Computed values

When Ca2MgNi4P3 (P-4m2) is calculated with r2SCAN, the mean atoms-in-molecules (AIM) basin volume for Ca is 12.3 Å3, the mean atoms-in-molecules (AIM) basin volume for Mg is 5.7 Å3, the mean atoms-in-molecules (AIM) basin volume for Ni is 14.8 Å3 and the mean atoms-in-molecules (AIM) basin volume for P is 19.6 Å3.